Simulation summary

Formula, Symmetry, Case, Theory, Remark, Result
Ti5Mn4Fe, #123, "(001) face, Mn-terminated, with Ti, Mn, Ti, Mn and Ti beneath", r2SCAN, -, work function 3.6 eV
calcio-olivine (calcium orthosilicate), -, "vacancy on the O sublattice (VO), Wyckoff 8d, x = 0.16, y = 0.56, z = 0.3", r2SCAN with HSE06 band edges, further charges may be stable, "ZPL (h⁺ capture at q = +1) 3.23 eV; relaxation energy for hole capture in charge state +1 2.78 eV; avg. phonon energy (h⁺ capture at q = +1) 44 meV; HR factor S, lower limit (h⁺ capture, charge state +1) 63.5; crossing-point barrier for nonradiative multiphonon hole capture by the center in charge state +1 0.02 eV"
UPb, #141, "(001) face, UPb-terminated, with UPb beneath", r2SCAN, -, direction-averaged surface stress (tensile positive) 0.7 N/m
Cu6InO8, Fm-3m, -, r2SCAN, -, cell volume per atom 13 Å^3/atom